r2SCAN with spin–orbit coupling gives electrons in SmMgTl (P-62m) (remark: The undoped crystal's own electrons and holes change the coefficient by 10 μV/K or more up to 10²⁰ per cm³ at 300 K, up to 10²¹ at 600 K and up to 10²¹ at 900 K, and the second set's often at heavier doping and lower temperature too. Those values hang on the overlap, and on giving electrons and holes the same relaxation time. r2SCAN can close a real gap. In the DFT code and without spin-orbit coupling, HSE06 gives these bands no gap) a Seebeck coefficient at 900 K (doping 1e+18 per cm³) of -22 μV/K, a Seebeck coefficient at 900 K (doping 1e+19 per cm³) of -23 μV/K, a Seebeck coefficient at 900 K (doping 1e+20 per cm³) of -33 μV/K and a Seebeck coefficient at 900 K (doping 1e+21 per cm³) of -74 μV/K.
r2SCAN+rVV10 predicts that SnP<sub>2</sub>Se<sub>6</sub> (R3) (calculated at 300 K) has a lattice thermal conductivity (a) of 2.9 W/(m K), a lattice thermal conductivity (b) of 2.9 W/(m K) and a lattice thermal conductivity (c) of 0.80 W/(m K).